[DFT-r2SCAN] Sr8In (I4/mmm): absorption of a small sphere in water (400 to 700 nm) = 51 μm²/μm³, absorption of a small sphere in water (700 to 1350 nm) = 8.2 μm²/μm³
[r2SCAN+rVV10] In2GaI5 (Cm): field gradient Vzz (In) = -8.64 ×10²¹ V/m², field gradient's asymmetry (In) = 0.50, quadrupole coupling size (In) = 161 MHz, highest NQR line (In) = 26.3 MHz, field gradient Vzz (Ga) = 1.58 ×10²¹ V/m², field gradient's asymmetry (Ga) = 0.59
[r2SCAN+SOC] C15H12N2O3 (P21): r2SCAN gap with the coupling = 3.66 eV
[DFT-r2SCAN] Sc2W2C3 (C2/m): wavelength (dip in reflectance) = 410 nm, reflectance (dip in reflectance) = 38 %
[DFT-r2SCAN] Sc6Co2Sn (Immm): states at the Fermi level = 0.55 per eV per atom
[DFT-r2SCAN] Sr3Cu2Si4 (C2/m): elastic constant (C46) = -6.0 GPa
[DFT-r2SCAN] SrIr3Cu2 (P6/mmm): magnetic moment = 0.00 μB per atom
[DFT-r2SCAN] Mg2PdSn2 (I41/amd): absorption of a small sphere in water (400 to 700 nm) = 9.3 μm²/μm³, absorption of a small sphere in water (700 to 1350 nm) = 4.5 μm²/μm³
[DFT-r2SCAN] Sc6GaSe3S2 (C2/m): width of hyperbolic range = 0.00 eV, mean interband ε2 from 800 to 2500 nm = 17
[r2SCAN+rVV10] CsAgUSe3 (Cmcm): electrons per atom (filled shells, Cs 5p) = 6.0, band centre from the valence band top (filled shells, Cs 5p) = -8.80 eV, electrons per atom (filled shells, Ag 4d) = 9.7, band centre from the valence band top (filled shells, Ag 4d) = -4.48 eV, electrons per atom (filled shells, U 6d) = 2.4, electrons per atom (filled shells, U 5f) = 2.9
[DFT-HSE06] Gd2Mo2O7 (I41/a): calculated band gap = 0.91 eV
[DFT-r2SCAN] Sr2Pt3In5 (Cmc21): shear modulus = 26.7 GPa, Young's modulus = 71.8 GPa, Poisson ratio = 0.35, density = 9.60 g/cm³, hydrostatic bulk modulus = 76.6 GPa, universal anisotropy index = 0.26
[DFT-r2SCAN] Ca2Rh2As (C2/c): states at the Fermi level per eV per atom of its element (Ca 3d) = 0.087, states at the Fermi level per eV per atom of its element (Rh 4d) = 0.17, states at the Fermi level per eV per atom of its element (As 4s) = 0.023, states at the Fermi level per eV per atom of its element (As 4p) = 0.15
[r2SCAN+rVV10] BaSrMgBi2 (Cmc21): elastic constant (C44) = 14.4 GPa, elastic constant (C55) = 25.4 GPa, elastic constant (C66) = 32.4 GPa
[r2SCAN+rVV10] C11H11N3S2 (P-1): shear modulus = 5.8 GPa, Young's modulus = 15.1 GPa, Poisson ratio = 0.31, density = 1.51 g/cm³, hydrostatic bulk modulus = 12.0 GPa, universal anisotropy index = 4.6
[r2SCAN+rVV10 shifted to the HSE06 gap] CsKBe2Cl6 (C2/c): refractive index at 589 nm (at 35° from c) = 1.53, refractive index at 589 nm (along b) = 1.58, refractive index at 589 nm (at 55° from a) = 1.59
[r2SCAN+rVV10] Ga3AsTe3 (Pmn21): electrons per atom (filled shells, Ga 4s) = 1.1, band centre from the valence band top (filled shells, Ga 4s) = -7.87 eV, electrons per atom (filled shells, Ga 4p) = 1.9, electrons per atom (filled shells, As 4s) = 1.5, band centre from the valence band top (filled shells, As 4s) = -12.06 eV, electrons per atom (filled shells, As 4p) = 3.6
[DFT-r2SCAN] Ni2RhGa (I-4m2): mean Bader basin volume (Ni) = 11.0 Å³, mean Bader basin volume (Rh) = 15.5 Å³, mean Bader basin volume (Ga) = 11.0 Å³
[DFT-r2SCAN] CaV2O6 (C2/m): mean Bader basin volume (Ca) = 12.0 Å³, mean Bader basin volume (V) = 7.2 Å³, mean Bader basin volume (O) = 16.6 Å³
[DFT-r2SCAN] K5TlF6 (C2/m): hole mass (at 3° from [10−1]) = 5.5 m_e, hole mass (along b) = 14 m_e, hole mass (at 3° from [101]) = 16 m_e
[DFT-r2SCAN] Ta4NbRu (P4/mmm): interband ε2 (0.5 eV) = 70, interband ε2 (0.75 eV) = 53, interband ε2 (1 eV) = 43, interband ε2 (1.25 eV) = 35, interband ε2 (1.5 eV) = 31, interband ε2 (2 eV) = 25
[r2SCAN+rVV10] KGa2PaBr8 (P2/m): mean Bader basin volume (K) = 21.8 Å³, mean Bader basin volume (Ga) = 25.6 Å³, mean Bader basin volume (Pa) = 19.1 Å³, mean Bader basin volume (Br) = 41.7 Å³
[r2SCAN+rVV10] TlDySe2 (R-3m): bulk modulus = 47 GPa
[DFT-HSE06] C14H12N2NiO2 (P21/c): calculated band gap = 2.97 eV
[DFT-r2SCAN] Sc4GeBiSe2 (P2/m): bulk modulus = 76 GPa
[r2SCAN shifted to the HSE06 gap+SOC] C4H20I8N2O4Sb2 (P21/c): refractive index at long wavelengths = 2.29, electronic permittivity = 5.22, refractive index at 589 nm = 2.62, birefringence at long wavelengths = 0.036, birefringence at 589 nm = 0.052, onset of direct absorption at 1 per μm = 2.35 eV
[r2SCAN+U+rVV10 shifted to the HSE06 gap] CdMnBr4 (R-3m): refractive index at long wavelengths = 1.97, electronic permittivity = 3.88, refractive index at 589 nm = 2.02, birefringence at long wavelengths = 0.034, birefringence at 589 nm = 0.037, Abbe number = 28
[r2SCAN+rVV10] C14H14IN3O2 (P-1): energy above hull = 366 meV/atom, cohesive energy = 4.77 eV/atom, density = 1.81 g/cm³, formation energy with spin-orbit coupling = 0.001 eV/atom
[r2SCAN+rVV10] Cs4GeSiS6 (Cm): hole mass (at 3° from a) = 4.6 m_e, hole mass (along b) = 7.7 m_e, hole mass (at 3° from the normal to the ab plane) = 15 m_e
[DFT-r2SCAN] SrPdZnSb2 (P4/nmm): unscreened plasma energy of free electrons = 3.34 eV, least unscreened plasma energy over polarisations = 1.03 eV, lowest plasmon = 12.96 eV, sunlight absorbed by an opaque piece = 50 %, daylight through a 10 nm film = 35 %, width of hyperbolic range = 0.64 eV
[DFT-r2SCAN] HfTiTa14 (Cmmm): colour CIELAB (L*) = 70, colour CIELAB (a*) = 16, colour CIELAB (b*) = 2, colour CIELAB (C*) = 17
[DFT-r2SCAN] WMoB2 (Amm2): resistivity times mean free path along worst axis = 9.33 ×10⁻¹⁶ Ω m²